Calculated properties

formula; space group; case; theory; remark; result
α-cristobalite SiO2(101) slab bearing 4.9 single silanols (≡Si-OH) per square nanometer of surface; -; band of the umbrella of CH3 bonded to N (4 modes per cell) at the reacting site after the step O-Mo(NMe2)3* → O-MoH(NMe2)2* + MeN=CH2 (earlier: Mo(NMe2)4 binds at O-H and loses NMe2 as HNMe2), simulation cell of 1.6 nm²; DFT-PBEsol; "such values missed their lab check in r2SCAN+rVV10; the product may have lower forms"; intensity-weighted ⟨ν̃_harm⟩ 1366 cm⁻¹
diamond (Fd-3m) with Te on 1.56% of the C sites (2.8×10²¹ cm⁻³); -; periodic array of neutral dopants, at the undoped r2SCAN lattice, site symmetry 3m, no spin-orbit coupling; LAK on r2SCAN geometries; "not checked against measurements; another form is close in energy, and other methods may prefer it"; "energy of the lowest VBM-derived level in the doped crystal relative to the undoped VBM 0.106 eV; spectral weight w of the lowest-lying state split from the VB edge 59 %; shift caused by doping in the second lowest of the levels split from the top of the valence band 0.148 eV; SW of the 2nd-lowest VBM sublevel 30 %"
amorphous ternary oxide containing gallium and zinc in a mole ratio of 2 to 1; -; "Ga atom (bonded to 4 O; 3.28 Å from the defect) at an O vacancy (charge +2; the missing O was bonded to 2 Ga and 1 Zn; nearest metals Zn at 1.8 Å, Ga at 2.1 Å, Ga at 2.6 Å, Zn at 3.0 Å and Ga at 3.3 Å)"; DFT-r2SCAN; "not checked against measurements; a learned potential made the glass; without the cell's charged background, about 0.2 eV higher per unit of positive charge; with the core hole its sign may differ"; "initial-state Ga 1s core-level binding energy shift relative to the Ga average in the defect-free film 0.85 eV; Ga 1s binding energy shift without final-state effects, relative to the same atom in the absence of the defect 0.53 eV"
bare (111)-oriented iridium surface; -; ordered monolayer of the thiol C11H24OS (R-SH → RS* + ½ H2, R = 11-hydroxyundecyl); r2SCAN+rVV10 on rev-vdW-DF2 geometries; "not checked against measurements; a thicker slab probably binds a little more strongly; a small difference, which magnifies errors"; "differential reaction energy per molecule from 3.93 to 4.49 molecules/nm² (negative = favorable) -2.7 eV; differential reaction energy per molecule from 4.49 to 5.24 molecules/nm² (negative = favorable) -1.1 eV"
θ-Al2O3; C2/m, No. 12; Al vacancy adjacent to O-site N (VAl–NO), charge -1, spin 1/2, on the Al site with 4 O at a mean 1.77 Å and the O site with 3 Al at a mean 1.79 Å, about C1 symmetry, nucleus: N with 1 O at 1.35 Å and 2 Al at 1.89 to 2.02 Å, part of the defect and with the most spin; DFT-HSE06; this charge is never the stable one; "¹⁴N principal hyperfine coupling constant (smallest in magnitude) -8.41 MHz; ¹⁴N HFC principal value A_ii (second largest in magnitude) -9.60 MHz; A(¹⁴N) principal value (largest in magnitude) 84.0 MHz; core contribution to A_iso(¹⁴N) -30.4 MHz"
(0001) surface of InN, hydrogen-terminated away from the reaction site; -; reaction AlCH3(g) + NH2* → NH(AlH(CH3))* (insertion in a surface bond) at a surface In atom, H coverage of 3/4 monolayer, adjacent In-H group, surface supercell of 1.30 nm²; HSE06-D3(BJ)//r2SCAN+rVV10; "not checked against measurements; its electronic state is in doubt; the path was followed in a higher electronic state; the surface has already gained unpaired spins; the surface rearranged as it relaxed"; adsorption energy before reaction, E(adsorbed) − E(separated) -3.73 eV
zircon-type HfSiO4; -; Hf-site Ti adjacent to Si-site P (TiHf–PSi), charge 0, spin 1/2, about C2v symmetry, nucleus: P with 4 O at 1.52 to 1.56 Å, part of the defect, 3.22 Å from the atom with the most spin; DD-PBE0 on HSE06 geometries; -; Voronoi atomic spin population ρ 0.001 electrons
initially bare hexagonal La2O3(0001) after adsorption of 0.8 HCl per nm²; -; cell area 1.20 nm²; r2SCAN+rVV10; -; "VBM of the upper half of the slab vs. vacuum -6.08 eV; local LUMO energy in the slab's upper half (vacuum level as zero) -1.81 eV"
amorphous In-Zn oxide (In:Zn = 1:2); -; "O atom (bonded to 4 Zn; 3.43 Å from the defect) at an O vacancy (charge +2; the missing O was bonded to 1 In and 3 Zn; nearest metals Zn at 1.9 Å, Zn at 2.3 Å, In at 2.3 Å, Zn at 2.6 Å and Zn at 2.9 Å)"; LAK on r2SCAN geometries; "such values missed their lab check; a learned potential made the glass"; C_Q(¹⁷O) -2.33 MHz
CoSi2; Fm-3m, No. 225; Co-site Hf (HfCo); optB86b-vdW on r2SCAN geometries; not checked against measurements; solution energy of Hf relative to bulk Hf and bulk Co 3.01 eV
atomic nitrogen adsorbate on unpassivated TaC(100); -; coverage of 0.78 × 10¹⁴ cm⁻²; r2SCAN+rVV10; -; "net Bader charge of the adsorbate -1.36 e; Δφ upon adsorption 0.20 eV; size of the Hirshfeld-partitioned spin moment on the adsorbed species 0.00 μB"
rutile TiO2; -; Ti-site Mo (MoTi), total spin moment of 0 μB in the +2 charge state and 1 μB in the +1 charge state; HISS; "depends on the cell's size; such barriers missed their lab check, and real ones can be far lower"; activation barrier for capture of an electron at charge +2, Marcus model 0.06 eV
Ge(100)-(2×1), with one I on each dimer atom; -; etch step (*Ge)2(*GeI)GeI + I(g) → (*Ge)2GeI2 + *GeI• (I• breaking the Ge-Ge dimer bond), 1.28 nm² cell; r2SCAN+rVV10; "a ligand bridges two atoms, which the equation doesn't show; other bonds change too; the product isn't quite the equation's; without the halogen atom's spin-orbit coupling"; ΔZPE of reaction (separated reactants → product) 0.00 eV
V_Ga near the interface of pseudomorphic Al0.25Ga0.75N on GaN(0001); -; 6.1 Å from interface 2 into the Al0.25Ga0.75N facing the N-polar (000-1) face of GaN, bonded to 4 N; TASK; "one site in one model; the defect moves or rebonds away from this site; includes a wider rearrangement of the stack; not converged with the cell's size; a broken-symmetry spin state; the same calculation in HSE06 missed its lab check"; spacing of the (q/q−1) and (q+1/q) charge transition levels, U_eff = ε(q/q−1) − ε(q+1/q), at q = +2 -0.83 eV
bare (111)-oriented rhodium surface; -; "C atom (bonded to 3 H and N; one of 8 alike) of intact adsorbed Zr(NMe2)4, coverage 1.01 × 10¹⁴ cm⁻²"; r2SCAN ΔSCF on r2SCAN+rVV10 geometries; not checked against measurements; "core-level C 1s binding-energy shift (relative to C bonded to 3 H and N in gaseous Zr(NMe2)4, a mean over 8 such atoms, after adding the adsorbate-free surface's work function) -0.36 eV; initial-state part of the C 1s shift (relative to C bonded to 3 H and N in gaseous Zr(NMe2)4, a mean over 8 such atoms, after adding the adsorbate-free surface's work function) 1.95 eV; final-state (screening) part of the C 1s shift (relative to C bonded to 3 H and N in gaseous Zr(NMe2)4, a mean over 8 such atoms, after adding the adsorbate-free surface's work function) -2.31 eV"
hydroxylated m-HfO2(-111) slab with 2.3 singly coordinated and 2.3 bridge-bonded OH groups per nm² of surface; -; "Cl atom (bonded to Nb; Cl-Nb 2.33 Å) of intact adsorbed NbCl5, coverage 0.76 × 10¹⁴ cm⁻²"; PBEsol ΔSCF on r2SCAN+rVV10 geometries; "its lab check passed, but had no case like this; a bond of the surface opens"; Cl 2p3/2 core ionization energy (relative to the vacuum level of the surface with no adsorbate, calibrated using one experimental peak) 203.56 eV